crystal, space group, system, method, remark, result
copper(I) tetracyanoborate, P-43m, "As_B, 1-in-4 replacement", r2SCAN-L, doubtful: it includes the strain energy of another functional's geometry, substitution energy 4.1 eV
La2PSr, R3m, -, DFT (PBEsol), -, lowest optical phonon at the zone centre (negative if imaginary) 28.54 cm⁻¹
strontium boride, Pm-3m, "(110) facet, film 5.9 angstroms in thickness", r2SCAN meta-GGA, -, surface energy 2.9 J/m²
Cu3SSbTe3, Cm, -, r2SCAN meta-GGA, -, density 5.907 g/cm³; mean distance to the nearest neighbour 2.416 Å; mean distance from S to its 4 nearest neighbours 2.337 Å; mean distance from Te to its 4 nearest neighbours 2.638 Å
Cd6S5Se, Pmmm, -, r2SCAN meta-GGA, -, lattice constant a 3.883 Å; lattice constant b 5.496 Å; lattice constant c 11.66 Å
MoPt8, I4/mmm, -, PET-OMat-S (machine-learned potential), -, bulk modulus 247 GPa
BiCs2I6In, R-3, -, HSE06 hybrid DFT, -, calculated widest gap near the Fermi level 1.421 eV; calculated gap between filled and empty levels 1.421 eV
A15 V3Au, Pm-3n, "Lu substituting for Au, 25% Lu", r2SCAN-L, -, density of states within about 0.4 eV of the Fermi level 1.311 states/eV per atom
CdS3Zn2, Imm2, "(100) facet, film 9.7 angstroms in thickness", HSE06 hybrid DFT, -, ionization energy 6.7 eV
BaCu2Sb2, P4/nmm, "(100) surface, 6.9 Å film", r2SCAN+SOC, -, work function 3.9 eV
Hf5Si3, P6_3/mcm, "Sc_Hf (15-fold site), Sc doping level: 10%", LDA+SOC, -, density of states within about 0.4 eV of the Fermi level 0.519 states/eV per atom
ordered Mg0.75Hg0.25S, Pmn2_1, -, HISS, -, calculated widest gap near the Fermi level 3.702 eV; calculated gap between filled and empty levels 3.702 eV
Ti4InGeN2, P-6m2, "(11-20) surface, 4.5 Å film", r2SCAN meta-GGA, -, density of states within about 0.2 eV of the Fermi level 0.668 states/eV per atom
ordered Mo0.5W0.5Te2, Pmn2_1, -, rev-vdW-DF2, doubtful: it includes the strain energy of another functional's geometry, formation energy -0.1 eV per atom
BiInS2, C2/m, "(010) facet, film 9.3 angstroms in thickness", r2SCAN meta-GGA, doubtful: the gap is so narrow that the bands may be crossed or inverted, calculated smallest direct gap 0.093 eV
BrFOSn2, Cmme, "(110) facet, film 5.1 angstroms in thickness", r2SCAN meta-GGA, -, calculated smallest direct gap 2.970 eV